Computed values

At the r2SCAN level, a two-dimensional structure of BiSbSeTe2 shows a mh* (harmonic average over directions) of 0.531 mₑ.
According to r2SCAN, GaAlAsSb (R3m) has a mh* (harmonic average over directions) of 0.131 mₑ.
According to optB88-vdW, HfZrCl8 (P2) (remark: doubtful) has a mh* (harmonic average over directions) of 1.766 mₑ.
According to PBEsol, Sc2InCu3O6 (C2/m) (remark: doubtful) has a mh* (harmonic average over directions) of 2.549 mₑ.
According to LDA, a sheet of W2S3Se (Pm) (1 layer) (remark: doubtful) has a mh* (harmonic average over directions) of 2.359 mₑ.
At the r2SCAN level, Te4Se5 (P1) (remark: doubtful) shows a mh* (harmonic average over directions) of 0.299 mₑ.
At the PBE level, AlIn2GaP4 (P-42m) shows a mh* (harmonic average over directions) of 0.201 mₑ and an enthalpy of mixing ΔH_mix from the P-43m end members In3GaP4 and Al3GaP4 of 9.609 meV/atom.
According to PBEsol, Cs2TeBr5Cl (I4mm) (remark: doubtful) has a mh* (harmonic average over directions) of 1.395 mₑ.
According to r2SCAN+rVV10, a two-dimensional structure of 2H-MoTe2 (3-layer stack) (remark: doubtful) has a mh* (harmonic average over directions) of 1.803 mₑ.
According to PBEsol, RbKSn2O3 (R-3m) has a mh* (harmonic average over directions) of 0.184 mₑ, a Hill shear modulus of 19.94 GPa, a VRH-averaged elastic modulus E of 49.18 GPa, a C11 of 85.34 GPa, a C12 of 22.32 GPa and a C13 of 5.35 GPa.
According to PBEsol, ScInGa4Al6N12 (P1) (remark: doubtful: it relaxed to a cell whose proportions differ from the given one's by over 8%) has a mh* (harmonic average over directions) of 0.662 mₑ and an enthalpy of mixing ΔH_mix from the Cm end members InGa2Al3N6 and ScGa2Al3N6 of -1.729 meV/atom.
At the rev-vdW-DF2 level, SrCaBrCl3 (R3m) shows a mh* (harmonic average over directions) of 1.034 mₑ.
According to LDA, BaSr3Cl8 (Pm-3m) has a mh* (harmonic average over directions) of 0.962 mₑ, a Hill shear modulus of 15.12 GPa, a VRH-averaged elastic modulus E of 40.69 GPa, a highest zone-center phonon frequency of the computed cell of 218.5 cm^-1, an enthalpy of mixing ΔH_mix from the Fm-3m end members SrCl2 and BaCl2 of 5.929 meV/atom and a Hill-averaged Poisson ratio of 0.345.
At the MS2 level, HfZrSiO6 (P1) (remark: doubtful) shows a mh* (harmonic average over directions) of 3.772 mₑ.
At the PBEsol level, Ba2PbZn3O6 (C2) (remark: doubtful) shows a mh* (harmonic average over directions) of 1.850 mₑ.
At the r2SCAN level, BN (Fmm2) shows a mh* (harmonic average over directions) of 0.932 mₑ.
According to PBE, a sheet of Pb3Bi5SbTe12 has a mh* (harmonic average over directions) of 0.849 mₑ.
According to WC, CdHgZnTe3 (Imm2) has a mh* (harmonic average over directions) of 0.089 mₑ.
At the PW91 level, Zn2Cd2S3Se (Cm) shows a mh* (harmonic average over directions) of 0.357 mₑ.
At the PBE level, La2AlGaSe6 (R3) shows a mh* (harmonic average over directions) of 0.841 mₑ and an enthalpy of mixing ΔH_mix from the R3c end members LaGaSe3 and LaAlSe3 of -0.099 meV/atom.
At the PBEsol level, Mg2CdHg3S6 (Cm) shows a mh* (harmonic average over directions) of 0.216 mₑ, a Hill shear modulus of 16.48 GPa, a VRH-averaged elastic modulus E of 45.25 GPa, a highest zone-center phonon frequency of the computed cell of 336.8 cm^-1, an enthalpy of mixing ΔH_mix from the R3m end members CdHgS2 and MgHgS2 of 0.425 meV/atom and a Hill-averaged Poisson ratio of 0.373.
At the PBE level, NaLiAg2Cl4 (Pmm2) shows a mh* (harmonic average over directions) of 1.302 mₑ and an enthalpy of mixing ΔH_mix from the Pmmn end members NaAgCl2 and LiAgCl2 of 8.992 meV/atom.
According to LDA, MgCdZn3S5 (R3m) has a mh* (harmonic average over directions) of 0.523 mₑ.
At the PBEsol level, SrPbZrTiO6 (Pmm2) shows a mh* (harmonic average over directions) of 0.545 mₑ.
According to PBEsol, a two-dimensional structure of HgSbS3 has a mh* (harmonic average over directions) of 0.442 mₑ.
At the PBE level, Ca2MgP2O8 (R-3m) (remark: doubtful) shows a mh* (harmonic average over directions) of 2.696 mₑ.
At the PBE level, CaZnHf2O4F4 (Cm) (remark: doubtful) shows a mh* (harmonic average over directions) of 3.624 mₑ.
At the rVV10 level, Sn2Pb2Ge4SeS7 (Cm) shows a mh* (harmonic average over directions) of 0.690 mₑ and an enthalpy of mixing ΔH_mix from the Pm end members SnPbGe2Se4 and SnPbGe2S4 of 7.744 meV/atom.
According to SCAN, V3NbO10 (Amm2) (remark: doubtful) has a mh* (harmonic average over directions) of 1.968 mₑ.
At the GLLB-SC level, B3P2As (I-4m2) shows a mh* (harmonic average over directions) of 0.269 mₑ.
According to AM05, ZrSnO4 (Pmma) (remark: doubtful) has a mh* (harmonic average over directions) of 1.230 mₑ.
According to PBE, BaSrHf2O6 (I-42m) (remark: doubtful) has a mh* (harmonic average over directions) of 1.536 mₑ.